Computed values

rSCAN predicts that a neutral vacant silicon site (site 3 of 6) in triclinic Si6Ge5Sn (P1) (24-atom host supercell) has a computed gap between the highest occupied and lowest unoccupied levels of 0.000 eV.
rev-vdW-DF2 predicts that substitutional arsenic on the tellurium site (site 4 of 4) in monoclinic BiSbSeTe2 (Pm) (12.5% As-doped) has a computed gap between the highest occupied and lowest unoccupied levels of 0.000 eV.
r2SCAN predicts that neutral arsenic on the antimony site (site 2 of 4) in trigonal Al3In3As2Sb4 (P3m1) (48-atom host supercell) has a computed gap between the highest occupied and lowest unoccupied levels of 0.190 eV.
PBE gives trigonal Hg2Cd4SSe5 (P3m1) a computed gap between the highest occupied and lowest unoccupied levels of 0.000 eV.
HSE06@PBE predicts that a neutral vacant molybdenum site in a sheet of molybdenum disulfide (MoS2) (+1.5% in-plane biaxial strain, 36-atom supercell) has a computed gap between the highest occupied and lowest unoccupied levels of 0.833 eV.
PBEsol gives substitutional selenium on the nitrogen site (site 3 of 6) in trigonal AlGa3In2N6 (P3m1) (1/24 substitution) a computed gap between the highest occupied and lowest unoccupied levels of 0.000 eV.
PBEsol predicts that In2Ga3As5 (P1) has a computed gap between the highest occupied and lowest unoccupied levels of 0.000 eV.
PBEsol gives Fe substituting for Al in In2AlGaP2As2 (Fmm2) (1 in 4) (remark: doubtful: the moment doesn't fit the electron count, so bands are partly filled on this k-mesh) a computed gap between the highest occupied and lowest unoccupied levels of 0.000 eV.
LDA predicts that Zn substituting for Ga in InGa2As2Sb (Cm) (under -1% of biaxial strain in the (001) plane (on the ordered crystal's own axes), 1 in 10) has a computed gap between the highest occupied and lowest unoccupied levels of 0.000 eV.
r2SCAN gives S substituting for N in AgSrN (P42/mmc) (1 in 8) a computed gap between the highest occupied and lowest unoccupied levels of 0.000 eV.
PBE gives substitutional bismuth on the germanium site (site 2 of 3) in monoclinic Ge3Si11 (Cm) (1/6 substitution) a computed gap between the highest occupied and lowest unoccupied levels of 0.000 eV.
PBE predicts that a neutral vacant tellurium site in a sheet of hafnium ditelluride (HfTe2) (36-atom host supercell) has a computed gap between the highest occupied and lowest unoccupied levels of 0.000 eV.
PBE gives substitutional selenium on the phosphorus site in cubic Ga4PN3 (P-43m) (1/4 substitution) a computed gap between the highest occupied and lowest unoccupied levels of 0.000 eV.
PBEsol gives gallium at a substitutional site (site 1 of 2) in R8 silicon (R-3) (1/32 substitution) a computed gap between the highest occupied and lowest unoccupied levels of 0.000 eV.
LDA predicts that substitutional antimony on the sulfur site (site 3 of 4) in monoclinic Sn3ZrS8 (C2/m) (6.25% Sb-doped) has a computed gap between the highest occupied and lowest unoccupied levels of 0.000 eV.
PBE predicts that Bi substituting for Mo (site 1 of 3) in WMo3Se2Te6 (P3m1) (1 in 9) has a computed gap between the highest occupied and lowest unoccupied levels of 0.000 eV.